First-principles data

Formula  System  Method  Vibrational zero-point contribution to the energy barrier from the adsorbed state [eV]  ZPE contribution to the barrier height measured from the separated reactants [eV]  Zero-point correction to the adsorption energy of the unreacted molecule [eV]  ZPE contribution to ΔE$_{rxn}$ (separated products relative to separated reactants) [eV]
α-cristobalite SiO2(101) with 4.9 single silanols per nm²  reaction O-Si(SiCl3)Cl2* + iPrOH → O-Si(SiCl3)Cl(OiPr)* + HCl (co-reactant's ligand exchange; following O-H* + Si2Cl6 → O-Si(SiCl3)Cl2* + HCl; the grafted Si is bonded to one O of the surface; SiCl3 = trichlorosilyl), 1.63 nm² cell  r²SCAN+rVV10  -0.01  0.06  0.07  -0.08